PBEsol gives the CuPt-ordered In2PAs (11-20) surface (6.3 Å thick film) an ionization potential of 5.05 eV.

PBEsol predicts that ZrHfSi2 (space group P21/m, #11) has a formation energy per atom of -0.96 eV atom⁻¹.

PW91 predicts that Co4Pd (space group Immm, #71) (remark: doubtful: it includes the strain energy of another functional's geometry) has a formation energy per atom of 0.05 eV atom⁻¹.

PBEsol gives carbon substituting for boron (site 2 of 3) in ThTiB4 (space group Cmmm, #65) (C doping level: 3.12%) a D(E) averaged from about 0.4 eV below to about 0.4 eV above E_F of 0.303 states/eV per atom.

PBE predicts that the Si3C (11-20) surface (space group R3m, #160) (13.2 Å thick film) has a D(E) averaged from about 0.2 eV below to about 0.2 eV above E_F of 0.243 states/eV per atom.

r2SCAN predicts that HfZrCN (space group P3m1, #156) has a D(E) averaged from about 0.4 eV below to about 0.4 eV above E_F of 0.284 states/eV per atom.

SCAN predicts that the (100) surface of Ga3AsSb2 (space group I-4m2) (8.5 Å film) has an ionization potential of 4.67 eV.

PBEsol gives the (010) surface of Zn2SSe (space group Cm) (3.9 Å film) a calculated E_gap of 2.94 eV.

PBEsol gives the (110) surface of SrB6 (space group Pm-3m) (8.9 Å film) a surface energy per unit area of 3.04 J/m².

PET-OMAD-S (machine-learned potential) gives a neutral missing nitrogen atom (site 1 of 5) in Hf2Ti2NbN5 (space group R3m, #160) (40-atom simulation cell, with respect to the elemental phases) a formation enthalpy of 3.06 eV.

PBEsol gives GaAlO3 (space group R-3, #148) (remark: doubtful: it includes the strain energy of another functional's geometry) a formation energy per atom of -2.51 eV atom⁻¹.

r²SCAN+D3(BJ) predicts that double perovskite Cs2AgInF6 (space group Fm-3m) (remark: doubtful: it includes the strain energy of another functional's geometry) has a formation energy per atom of -2.67 eV atom⁻¹.